orthorhombic BaTiO$_{3}$ (biaxially strained by -1.5% in the (010) plane) was studied in DFT-PBE, where its maximum distance from Ba to its first-shell neighbors equals 3.016 angstrom and its ε$_{⊥}$ (normal to the (010) plane) equals 0.642 %.